Relaxed structures from a DFT study of the etch step (*Ge)GeF3 + F(g) → *Ge• + GeF4(g) (F• breaking the last Ge-Ge back bond; once the site has reacted with 2 HF) on Ge(110), with one H on each top Ge atom

They can include metastable forms and reference structures, such as a clean host or a free molecule. Learned potentials proposed many of the starting structures, and made any amorphous part.

A slab (F4Ge60H25, net moment 1 μB), relaxed in r2SCAN+rVV10 with the first 24 atoms held:
89
Lattice="11.9997 0 0 0 11.3135 0 0 0 27.5" pbc="T T F"
H 2 0.518 6
H 6 0.518 6
H 10 0.518 6
H 0 3.724 6
H 4 3.724 6
H 8 3.724 6
H 2 6.175 6
H 6 6.175 6
H 10 6.175 6
H 0 9.381 6
H 4 9.381 6
H 8 9.381 6
Ge 2 1.414 7.253
Ge 6 1.414 7.253
Ge 10 1.414 7.253
Ge 0 2.828 7.253
Ge 4 2.828 7.253
Ge 8 2.828 7.253
Ge 2 7.071 7.253
Ge 6 7.071 7.253
Ge 10 7.071 7.253
Ge 0 8.485 7.253
Ge 4 8.485 7.253
Ge 8 8.485 7.253
Ge 2.004 0.002 9.231
Ge 3.999 4.24 9.247
Ge 7.998 4.247 9.225
Ge 11.998 4.243 9.232
Ge 2 5.654 9.236
Ge 5.996 5.657 9.236
Ge 9.998 5.656 9.229
Ge 0.009 9.899 9.234
Ge 3.999 9.897 9.24
Ge 7.998 9.897 9.237
Ge 6.001 11.307 9.227
Ge 10.002 11.309 9.234
Ge 1.994 1.413 11.225
Ge 6.01 1.404 11.227
Ge 9.994 1.412 11.223
Ge 4.009 2.807 11.241
Ge 8 2.835 11.209
Ge 11.994 2.828 11.223
Ge 2.005 7.049 11.244
Ge 5.987 7.071 11.232
Ge 10.004 7.087 11.205
Ge 0.007 8.481 11.223
Ge 3.993 8.489 11.238
Ge 7.989 8.488 11.233
Ge 4.062 4.225 13.243
Ge 11.993 4.242 13.213
Ge 8.036 4.291 13.165
Ge 6.03 5.687 13.249
Ge 10.024 5.695 13.196
Ge 3.992 9.901 13.248
Ge 7.974 9.898 13.241
Ge 11.977 9.889 13.216
Ge 1.979 11.292 13.198
Ge 5.984 11.312 13.217
Ge 9.974 11.303 13.21
Ge 2.017 5.628 13.253
H 6.757 2.145 15.122
Ge 1.847 1.376 15.175
Ge 9.935 1.413 15.181
Ge 11.906 2.809 15.176
Ge 8.073 2.939 15.158
Ge 1.995 7.087 15.205
Ge 5.995 7.098 15.236
Ge 9.99 7.089 15.192
Ge 3.99 8.474 15.221
Ge 7.995 8.477 15.219
Ge 11.992 8.466 15.19
Ge 3.682 2.958 15.335
F 5.825 0.107 16.32
H 1.861 0.494 16.43
H 11.956 3.685 16.439
H 8.085 3.843 16.39
H 3.294 3.979 16.423
H 10.005 6.163 16.421
H 0.002 9.37 16.435
H 9.925 0.55 16.452
H 1.967 6.208 16.467
H 5.992 6.177 16.463
H 3.954 9.363 16.471
H 8.024 9.378 16.463
Ge 5.095 1.604 16.805
F 6.36 2.263 17.833
F 4.014 1.045 18.032
H 6.492 3.863 18.29
F 6.504 4.793 18.396

A slab (Ge59H25, net moment 1 μB), relaxed in r2SCAN+rVV10 with the first 24 atoms held:
84
Lattice="11.9997 0 0 0 11.3135 0 0 0 27.5" pbc="T T F"
H 2 0.518 6
H 6 0.518 6
H 10 0.518 6
H 0 3.724 6
H 4 3.724 6
H 8 3.724 6
H 2 6.175 6
H 6 6.175 6
H 10 6.175 6
H 0 9.381 6
H 4 9.381 6
H 8 9.381 6
Ge 2 1.414 7.253
Ge 6 1.414 7.253
Ge 10 1.414 7.253
Ge 0 2.828 7.253
Ge 4 2.828 7.253
Ge 8 2.828 7.253
Ge 2 7.071 7.253
Ge 6 7.071 7.253
Ge 10 7.071 7.253
Ge 0 8.485 7.253
Ge 4 8.485 7.253
Ge 8 8.485 7.253
Ge 2.001 -0.001 9.232
Ge 9.999 -0.001 9.232
Ge 0 4.242 9.232
Ge 4.001 4.241 9.237
Ge 7.999 4.24 9.238
Ge 2.001 5.654 9.231
Ge 6 5.655 9.234
Ge 9.998 5.654 9.231
Ge 0 9.902 9.23
Ge 4.001 9.9 9.236
Ge 7.998 9.9 9.236
Ge 6 11.311 9.235
Ge 2 1.413 11.223
Ge 6 1.41 11.242
Ge 9.999 1.413 11.223
Ge 0 2.828 11.222
Ge 4.001 2.826 11.231
Ge 7.998 2.825 11.233
Ge 1.996 7.07 11.22
Ge 6 7.063 11.233
Ge 10.004 7.07 11.22
Ge 0 8.485 11.218
Ge 4.002 8.482 11.225
Ge 7.997 8.482 11.225
Ge -0.001 4.244 13.211
Ge 3.996 4.24 13.225
Ge 8.003 4.24 13.227
Ge 5.999 5.649 13.23
Ge 1.999 5.657 13.21
Ge 10 5.658 13.21
Ge 0 9.896 13.209
Ge 4.003 9.901 13.228
Ge 7.997 9.899 13.228
Ge 1.999 11.305 13.209
Ge 6.001 11.304 13.228
Ge 10 11.306 13.209
Ge 1.966 1.414 15.178
Ge 10.03 1.413 15.178
Ge 11.998 2.802 15.171
Ge 1.995 7.083 15.185
Ge 6 7.084 15.197
Ge 10.006 7.083 15.186
Ge 0.001 8.472 15.182
Ge 3.996 8.462 15.193
Ge 8.005 8.462 15.193
Ge 3.839 2.92 15.261
Ge 8.176 2.944 15.278
H 5.11 2.116 15.521
H 6.896 2.18 15.598
H 1.957 0.525 16.435
H 10.041 0.526 16.436
H 11.998 3.689 16.43
H 3.644 3.888 16.436
H 8.432 3.933 16.425
H 1.981 6.187 16.438
H 6 6.185 16.449
H 10.022 6.189 16.439
H 0.001 9.37 16.433
H 3.992 9.359 16.446
H 8.007 9.359 16.446

A slab (Ge59H25, net moment 1 μB), relaxed in r2SCAN+rVV10 with the first 24 atoms held:
84
Lattice="11.9997 0 0 0 11.3135 0 0 0 27.5" pbc="T T F"
H 2 0.518 6
H 6 0.518 6
H 10 0.518 6
H 0 3.724 6
H 4 3.724 6
H 8 3.724 6
H 2 6.175 6
H 6 6.175 6
H 10 6.175 6
H 0 9.381 6
H 4 9.381 6
H 8 9.381 6
Ge 2 1.414 7.253
Ge 6 1.414 7.253
Ge 10 1.414 7.253
Ge 0 2.828 7.253
Ge 4 2.828 7.253
Ge 8 2.828 7.253
Ge 2 7.071 7.253
Ge 6 7.071 7.253
Ge 10 7.071 7.253
Ge 0 8.485 7.253
Ge 4 8.485 7.253
Ge 8 8.485 7.253
Ge 2 -0.001 9.233
Ge 9.999 -0.001 9.234
Ge 0.001 4.241 9.233
Ge 4.001 4.243 9.23
Ge 7.999 4.239 9.241
Ge 2.001 5.655 9.232
Ge 6.001 5.656 9.234
Ge 9.999 5.651 9.23
Ge 0 9.901 9.232
Ge 4.001 9.9 9.236
Ge 7.999 9.9 9.236
Ge 5.999 11.312 9.236
Ge 2.002 1.413 11.225
Ge 5.996 1.408 11.244
Ge 9.999 1.412 11.227
Ge 0 2.826 11.223
Ge 4 2.831 11.22
Ge 7.996 2.822 11.237
Ge 1.999 7.069 11.224
Ge 6.001 7.068 11.23
Ge 10.006 7.065 11.22
Ge 0 8.483 11.22
Ge 4.002 8.486 11.227
Ge 8.002 8.48 11.222
Ge 7.999 4.239 13.231
Ge 11.998 4.242 13.213
Ge 3.995 4.25 13.21
Ge 1.994 5.658 13.218
Ge 6.001 5.654 13.225
Ge 9.998 5.657 13.212
Ge 4.007 9.909 13.226
Ge 8.005 9.892 13.229
Ge 11.998 9.894 13.212
Ge 1.993 11.304 13.213
Ge 6.013 11.306 13.236
Ge 9.999 11.308 13.217
H 5.108 1.673 14.776
Ge 4.002 2.719 15.093
Ge 1.975 1.418 15.184
Ge 10.022 1.418 15.189
Ge 0.003 2.808 15.179
Ge 2.001 7.085 15.19
Ge 6.001 7.084 15.196
Ge 10.011 7.081 15.188
Ge 0.004 8.471 15.186
Ge 4.001 8.468 15.19
Ge 8.009 8.458 15.197
Ge 8.19 2.99 15.312
H 6.893 2.316 15.746
H 1.976 0.53 16.442
H 10.036 0.53 16.446
H 4.337 3.413 16.419
H 11.996 3.7 16.436
H 8.559 4.012 16.398
H 1.998 6.182 16.439
H 5.996 6.183 16.446
H 10.031 6.19 16.444
H 0.002 9.369 16.437
H 3.997 9.361 16.446
H 8.01 9.358 16.448
